DFT results

compound, space group, system, method, remark, result
BaNiO₃ (barium nickel trioxide), "P6₃mc, No. 186", -, DFT-r2SCAN, doubtful, lowest optical phonon frequency at Γ (imaginary shown as negative) 31.97 cm-1; ε∞ (isotropic average) 5.557; directionally averaged long-wavelength refractive index 2.357
In₃SbTe₂ (indium antimony telluride), "Immm, No. 71", -, DFT-PBEsol, -, lowest optical phonon frequency at Γ (imaginary shown as negative) 42.55 cm-1
ordered Mg₀.₅Hg₀.₅S₀.₂₅Se₀.₂₅Te₀.₅, "Cmm2, No. 35", at the lattice parameters of Cd₂Hg₂SSeTe₂, DFT-r2SCAN, -, lowest optical phonon frequency at Γ (imaginary shown as negative) 15.00 cm-1
W2GeP, P4mm, -, DFT-r2SCAN, -, lowest optical phonon frequency at Γ (imaginary shown as negative) 140.7 cm-1
ordered Sn₀.₅Ge₀.₅S₀.₅Te₀.₂₅Se₀.₂₅, "Pm, No. 6", -, DFT (LDA), -, lowest optical phonon frequency at Γ (imaginary shown as negative) 28.43 cm-1
CdSe, P42/mnm, +3.6% shear strain between [110] and [001], bond-order (force field), -, lowest optical phonon frequency at Γ (imaginary shown as negative) 23.05 cm-1
TaPt2Al, P4/mmm, -, vdW-DF3-opt1, -, lowest optical phonon frequency at Γ (imaginary shown as negative) 82.22 cm-1
YLi₅F₈, "I4̄m2, No. 119", at the lattice parameters of LaLi₅F₈, DFT-HSE06, -, lowest optical phonon frequency at Γ (imaginary shown as negative) -106.2 cm-1